Compound	Case	Theory	Remark	Result	experimental value
CoSi2 on Si(110), with segregated Zn	-	r²SCAN with HSE06 band edges	this method failed its lab check	E_c − E_F at the interface 0.38 eV; E_F − E_v at the interface 0.73 eV	-
RuAl(100)/hexagonal BN(0001) stack	-	r²SCAN+rVV10 with HSE06 band edges	this method failed a lab check: a barrier's change between two metals on one substrate	E_c − E_F at the interface 2.76 eV; E_F − E_v at the interface 2.76 eV	-
YB2/InAlAs2(001) metal-semiconductor junction	-	r²SCAN with HSE06 band edges	this method failed its lab check	E_c − E_F at the interface 0.33 eV; E_F − E_v at the interface 1.03 eV	-
NbB2 on AlN(0001)	-	r²SCAN with HSE06 band edges	this method failed its lab check	E_c − E_F at the interface 2.85 eV; E_F − E_v at the interface 2.76 eV	-
Nb3Pb/diamond(111) metal-semiconductor junction	-	r²SCAN with HSE06 band edges	this method failed its lab check	E_c − E_F at the interface 3.96 eV; E_F − E_v at the interface 1.34 eV	-
CoSi2(111) contact to ML ZrSe2	-	r²SCAN+rVV10 with HSE06 band edges	this method failed a lab check: a barrier's change between two contacts, against spectra	E_c − E_F at the interface 0.304 eV; E_F − E_v at the interface 0.739 eV	-
NiGa/3C-SiC(100) metal-semiconductor junction	-	r²SCAN with HSE06 band edges	this method failed its lab check	E_c − E_F at the interface 0.91 eV; E_F − E_v at the interface 1.31 eV	-
HfH2 on β-Ga2O3(100)	-	r²SCAN with HSE06 band edges	this method failed its lab check	E_c − E_F at the interface -0.03 eV; E_F − E_v at the interface 4.22 eV	-
Sb/InP(100) metal-semiconductor junction	-	r²SCAN with HSE06 band edges	this method failed a lab check: a barrier's change between two contacts on one III–V crystal; this method failed a lab check: a barrier's change between two nitrides or other such compounds on Si or Ge	E_c − E_F at the interface 0.49 eV; E_F − E_v at the interface 0.85 eV	-
a-Ba0.8Ga0.2O0.94N0.1/4H-SiC insulator-semiconductor interface	-	r²SCAN with hybrid band edges	a learned potential made the glass; this method failed a lab check: barrier for electrons	CBO (Ba0.8Ga0.2O0.94N0.1 minus 4H-SiC) -0.625 eV	-
ScCu on 6H-SiC(000-1)	-	r²SCAN with HSE06 band edges	this method failed its lab check	E_c − E_F at the interface 0.83 eV; E_F − E_v at the interface 2.08 eV	-
ScIr2 on GaN(10-10)	-	r²SCAN with HSE06 band edges	this method failed its lab check	E_c − E_F at the interface 1.43 eV; E_F − E_v at the interface 1.73 eV	-
a-Hf0.9Er0.1O1.95/4H-SiC insulator-semiconductor interface	-	r²SCAN with hybrid band edges	a learned potential made the glass; this method failed a lab check: barrier for electrons; 4f levels left out	CBO (Hf0.9Er0.1O1.95 minus 4H-SiC) 0.835 eV	-
La substituting for Co at the sevenfold-coordinated CoSi2(001)/Si(001) interface	areal density 1.69 × 10¹⁴ cm⁻²	HSE06	another sort of site lies lower; an idealized interface; the same calculation in r2SCAN failed its lab check	electron SBH 0.19 eV; valence-band Schottky barrier 0.96 eV	-
HfPd3/InAlP2(110) metal-semiconductor junction	-	r²SCAN with HSE06 band edges	this method failed its lab check	E_c − E_F at the interface 0.90 eV; E_F − E_v at the interface 1.34 eV	-
Y dopant on the interfacial Ti site of the TiSi(001)/Si(111) contact	areal density 1.95 × 10¹⁴ cm⁻²	r2SCAN	an idealized interface; this method failed its lab check	electron SBH 0.31 eV; valence-band Schottky barrier 0.46 eV	-
PdSn/c-BN(110) metal-semiconductor junction	-	r²SCAN with HSE06 band edges	this method failed its lab check	E_c − E_F at the interface 2.42 eV; E_F − E_v at the interface 3.36 eV	-
interfacial sulfur impurity on silicon lattice sites, NiSi(001) on Si(001)	areal density 1.12 × 10¹⁴ cm⁻²	r2SCAN	a nearly equal site gives another shift; an idealized interface; this method failed its lab check	electron SBH 0.40 eV; valence-band Schottky barrier 0.38 eV	-
Y5Ge3/Si(111) metal-semiconductor junction	-	r²SCAN with HSE06 band edges	-	E_c − E_F at the interface 0.33 eV; E_F − E_v at the interface 0.78 eV	-
Li(100)/monoclinic HfZrO4(001) [ferroelectric hafnia (100)] stack	-	r²SCAN+rVV10 with HSE06 band edges	this method failed a lab check: a barrier's change between two metals on one substrate	E_c − E_F at the interface 0.81 eV; E_F − E_v at the interface 4.91 eV	-
NiAs/ZnTe(001) metal-semiconductor junction	-	r²SCAN with HSE06 band edges	this method failed a lab check: a barrier's change between two contacts on one III–V crystal; this method failed a lab check: a barrier's change between two nitrides or other such compounds on Si or Ge	E_c − E_F at the interface 1.31 eV; E_F − E_v at the interface 0.64 eV	-
Au(111) on a SiC(11−20) (4H type) substrate	-	r²SCAN+rVV10 with HSE06 band edges	-	E_c − E_F at the interface 1.60 eV	Au on SiC: Schottky barrier for electrons = 1.39 eV (n-type, diodes of 5 um radius)
HfGe2(010)/orthorhombic SrZrO3(010) stack	-	r²SCAN+rVV10 with HSE06 band edges	this method failed a lab check: a barrier's change between two metals on one substrate	E_c − E_F at the interface 1.03 eV; E_F − E_v at the interface 4.28 eV	-
MgAu(110)/KNbO3(010) stack	-	r²SCAN+rVV10 with HSE06 band edges	this method failed a lab check: a barrier's change between two metals on one substrate	E_c − E_F at the interface -0.25 eV; E_F − E_v at the interface 3.54 eV	-